Simulation summary

At the PET-OMat-S (machine-learned potential) level, NiRu [P4/mmm] (on the lattice of NiPt) shows a lowest zone-centre optic mode frequency (negative when imaginary) of 153.9 1/cm.
According to r2SCAN, VMnAl2 [F-43m] (-3% uniaxial strain along [110]) has a lowest zone-centre optic mode frequency (negative when imaginary) of 209.6 1/cm.
According to PBEsol, HgSnZn2Te4 [No. 12] has a lowest zone-centre optic mode frequency (negative when imaginary) of 35.72 1/cm.
At the PBEsol level, TiRhAs [F-43m] shows a lowest zone-centre optic mode frequency (negative when imaginary) of 220.6 1/cm, a one-third of the trace of the high-frequency dielectric tensor of 18.57, an isotropic average of the lattice thermal conductivity tensor at 300 K of 31.85 W/(m·K), a Tr(κL)/3 at 300 K with zero isotopic mass variance of 32.28 W/(m·K), a polarization-averaged long-wavelength refractive index of 4.309 and a signed birefringence (nε − nω) of 0.000.
According to PBEsol, Cu2ZnSiS2Se2 [Fmm2] (at 6 GPa) has a lowest zone-centre optic mode frequency (negative when imaginary) of 58.44 1/cm.
According to rVV10, Zr2PtS6 [No. 164] (uniaxial [1-100] strain of +3%) has a lowest zone-centre optic mode frequency (negative when imaginary) of 26.91 1/cm.
At the optB88-vdW level, BFCl2 [No. 63] shows a lowest zone-centre optic mode frequency (negative when imaginary) of 42.12 1/cm.
At the r²SCAN+D3(BJ) level, Pt3TeS5 [No. 8] (uniaxial [010] strain of -1.5%) shows a lowest zone-centre optic mode frequency (negative when imaginary) of 56.94 1/cm.
At the HSE06 level, Pt5Au [P4/mmm] (at 15 GPa) shows a lowest zone-centre optic mode frequency (negative when imaginary) of 61.55 1/cm.
At the HSE06+D3 level, N2O [Pnma] (at 4 GPa) shows a lowest zone-centre optic mode frequency (negative when imaginary) of 14.33 1/cm.
At the SevenNet-l3i5+D3(BJ) (machine-learned potential) level, ZnHgSn2O6 [No. 146] (same cell size and shape as ZnHgPb2O6) shows a lowest zone-centre optic mode frequency (negative when imaginary) of 38.22 1/cm.
At the r2SCAN level, In2Al5As4Bi3 [No. 160] (ε = +1.6% along [1-100], all other strain components zero) shows a lowest zone-centre optic mode frequency (negative when imaginary) of 19.06 1/cm.
According to r2SCAN, InGa2AlP4 [No. 156] has a lowest zone-centre optic mode frequency (negative when imaginary) of 54.61 1/cm, an isotropic average of the lattice thermal conductivity tensor at 300 K of 40.87 W/(m·K), a κL perpendicular to c at 300 K of 47.30 W/(m·K) and a Tr(κL)/3 at 300 K with zero isotopic mass variance of 41.87 W/(m·K).
At the r2SCAN level, TaPd2 [No. 71] (uniaxial [001] strain of -1.5%) shows a lowest zone-centre optic mode frequency (negative when imaginary) of 117.1 1/cm.
According to PBEsol, La2ZrTiGe2 [No. 71] has a lowest zone-centre optic mode frequency (negative when imaginary) of 64.17 1/cm.
According to MACE-MPA-0 (machine-learned potential), In4N2PAs [R3m] has a lowest zone-centre optic mode frequency (negative when imaginary) of 35.09 1/cm.
According to HSE06, YScAg2 [No. 225] has a lowest zone-centre optic mode frequency (negative when imaginary) of 61.71 1/cm.
At the PET-MAD-S 1.6 (machine-learned potential) level, B3N2P [No. 119] (at a pressure of 9 GPa) shows a lowest zone-centre optic mode frequency (negative when imaginary) of 378.4 1/cm.
At the optPBE-vdW level, TeO3 [Pnnm] shows a lowest zone-centre optic mode frequency (negative when imaginary) of 70.31 1/cm.
At the PBEsol level, WTiRu6 [No. 187] shows a lowest zone-centre optic mode frequency (negative when imaginary) of 76.39 1/cm.
According to r2SCAN, NiCo2Cd3 [No. 123] (same cell size and shape as NiCo2Al3) (remark: doubtful) has a lowest zone-centre optic mode frequency (negative when imaginary) of -245.8 1/cm.
At the r²SCAN+D3(BJ) level, GeZr2O6 [Cm] shows a lowest zone-centre optic mode frequency (negative when imaginary) of 115.4 1/cm, a one-third of the trace of the high-frequency dielectric tensor of 4.305 and a polarization-averaged long-wavelength refractive index of 2.075.
At the HSE06+D3 level, rhombohedral indium monoselenide ([1-100]–[0001] shear strain: +4.5%) shows a lowest zone-centre optic mode frequency (negative when imaginary) of 39.21 1/cm.
According to PET-MAD-S 1.6 (machine-learned potential), Zr4Hf3TiGe4 [No. 121] has a lowest zone-centre optic mode frequency (negative when imaginary) of 70.30 1/cm.